Simulation summary

Task: estimate the r²SCAN + spin-orbit coupling result for Y5Ir2 [C2/c] (r2SCAN-relaxed structure, b < c < a).
Answer: ρ·λ (constant-MFP model, with ρ taken as 3/Tr σ) 47.3 ×10⁻¹⁶ Ω m²

Q: What does r2SCAN give for Li5In4 [P-3m1] (r2SCAN structure)?
A: The resistivity–mean free path product for transport along a, constant-λ approximation is 24.6 ×10⁻¹⁶ Ω m², the ρ₀λ product along c (constant mean free path approximation) is 24.1 ×10⁻¹⁶ Ω m² and the ρ·λ (constant-MFP model, with ρ taken as 3/Tr σ) is 24.4 ×10⁻¹⁶ Ω m².

Q: What does r²SCAN + spin-orbit coupling give for In5Bi3 [I4/mcm] (r2SCAN structure) (remark: without dispersion, so weakly bound layers or chains may lie too far apart)?
A: The resistivity–mean free path product for transport along a, constant-λ approximation is 28.2 ×10⁻¹⁶ Ω m², the ρ₀λ product along c (constant mean free path approximation) is 37.2 ×10⁻¹⁶ Ω m² and the ρ·λ (constant-MFP model, with ρ taken as 3/Tr σ) is 30.7 ×10⁻¹⁶ Ω m².

Task: estimate the PBEsol result for Hf2Ni3Si4 [Cmce] (r²SCAN meta-GGA geometry, axes labelled b, c, a from longest to shortest).
Answer: resistivity–mean free path product for transport along a, constant-λ approximation 14.5 ×10⁻¹⁶ Ω m², ρλ along the b axis at constant λ 35.8 ×10⁻¹⁶ Ω m², ρ₀λ product along c (constant mean free path approximation) 19.5 ×10⁻¹⁶ Ω m² and ρ·λ (constant-MFP model, with ρ taken as 3/Tr σ) 20.3 ×10⁻¹⁶ Ω m²

Q: What does r2SCAN give for LaAuGe [P63mc] (r2SCAN structure)?
A: The resistivity–mean free path product for transport along a, constant-λ approximation is 63.1 ×10⁻¹⁶ Ω m², the ρ₀λ product along c (constant mean free path approximation) is 166 ×10⁻¹⁶ Ω m² and the ρ·λ (constant-MFP model, with ρ taken as 3/Tr σ) is 79.5 ×10⁻¹⁶ Ω m².

Q: What does r²SCAN + spin-orbit coupling give for CaSn3 [Pm-3m] (crystal structure from r2SCAN) (remark: the lattice has imaginary phonons at 295 K in one or more functionals)?
A: The product of bulk resistivity and electron mean free path, ρ₀λ, for constant mean free path is 21.1 ×10⁻¹⁶ Ω m².

Q: What does PBEsol give for BaSn [Cmcm] (r2SCAN structure, axes c < a < b)?
A: The resistivity–mean free path product for transport along a, constant-λ approximation is 61.0 ×10⁻¹⁶ Ω m², the ρλ along the b axis at constant λ is 150 ×10⁻¹⁶ Ω m², the ρ₀λ product along c (constant mean free path approximation) is 38.5 ×10⁻¹⁶ Ω m² and the ρ·λ (constant-MFP model, with ρ taken as 3/Tr σ) is 61.2 ×10⁻¹⁶ Ω m².

Task: estimate the HSE06 result for HfWSi [Pnma] (DFT-r2SCAN optimised structure, b_0 < a_0 < c_0).
Answer: resistivity–mean free path product for transport along a, constant-λ approximation 17.7 ×10⁻¹⁶ Ω m², ρλ along the b axis at constant λ 31.1 ×10⁻¹⁶ Ω m², ρ₀λ product along c (constant mean free path approximation) 21.9 ×10⁻¹⁶ Ω m² and ρ·λ (constant-MFP model, with ρ taken as 3/Tr σ) 22.3 ×10⁻¹⁶ Ω m²

Task: estimate the r²SCAN + spin-orbit coupling result for tetragonal YSi2 (crystal structure from r2SCAN).
Answer: resistivity–mean free path product for transport along a, constant-λ approximation 13.8 ×10⁻¹⁶ Ω m², ρ₀λ product along c (constant mean free path approximation) 10.3 ×10⁻¹⁶ Ω m² and ρ·λ (constant-MFP model, with ρ taken as 3/Tr σ) 12.4 ×10⁻¹⁶ Ω m²

Task: estimate the PBEsol result for Fe2P-type Pd2Si (crystal structure from r2SCAN).
Answer: resistivity–mean free path product for transport along a, constant-λ approximation 22.5 ×10⁻¹⁶ Ω m², ρ₀λ product along c (constant mean free path approximation) 14.4 ×10⁻¹⁶ Ω m² and ρ·λ (constant-MFP model, with ρ taken as 3/Tr σ) 18.9 ×10⁻¹⁶ Ω m²

Q: What does LAK give for ordered Mg0.625Hg0.375 [P6_3/mcm] (crystal structure from r2SCAN)?
A: The resistivity–mean free path product for transport along a, constant-λ approximation is 18.1 ×10⁻¹⁶ Ω m², the ρ₀λ product along c (constant mean free path approximation) is 15.1 ×10⁻¹⁶ Ω m² and the ρ·λ (constant-MFP model, with ρ taken as 3/Tr σ) is 17.0 ×10⁻¹⁶ Ω m².

Q: What does LAK give for V3PN [Cmcm] (r²SCAN meta-GGA geometry, axes labelled b, c, a from longest to shortest)?
A: The resistivity–mean free path product for transport along a, constant-λ approximation is 10.0 ×10⁻¹⁶ Ω m², the ρλ along the b axis at constant λ is 18.2 ×10⁻¹⁶ Ω m², the ρ₀λ product along c (constant mean free path approximation) is 10.6 ×10⁻¹⁶ Ω m² and the ρ·λ (constant-MFP model, with ρ taken as 3/Tr σ) is 12.0 ×10⁻¹⁶ Ω m².

Q: What does r2SCAN give for ZrAl3-type Pd3Tl [I4/mmm] (r2SCAN structure)?
A: The resistivity–mean free path product for transport along a, constant-λ approximation is 37.6 ×10⁻¹⁶ Ω m², the ρ₀λ product along c (constant mean free path approximation) is 43.0 ×10⁻¹⁶ Ω m² and the ρ·λ (constant-MFP model, with ρ taken as 3/Tr σ) is 39.3 ×10⁻¹⁶ Ω m².

Q: What does LAK give for WNiP [P-62m] (crystal structure from r2SCAN)?
A: The resistivity–mean free path product for transport along a, constant-λ approximation is 15.5 ×10⁻¹⁶ Ω m², the ρ₀λ product along c (constant mean free path approximation) is 16.4 ×10⁻¹⁶ Ω m² and the ρ·λ (constant-MFP model, with ρ taken as 3/Tr σ) is 15.8 ×10⁻¹⁶ Ω m².

Q: What does r2SCAN give for BaNb7O9 [P4/mmm] (crystal structure from r2SCAN)?
A: The resistivity–mean free path product for transport along a, constant-λ approximation is 20.0 ×10⁻¹⁶ Ω m², the ρ₀λ product along c (constant mean free path approximation) is 82.5 ×10⁻¹⁶ Ω m² and the ρ·λ (constant-MFP model, with ρ taken as 3/Tr σ) is 26.8 ×10⁻¹⁶ Ω m².

Q: What does HSE06 give for B2 ScAl [Pm-3m] (remark: not checked against measurements)?
A: The product of bulk resistivity and electron mean free path, ρ₀λ, for constant mean free path is 19.6 ×10⁻¹⁶ Ω m².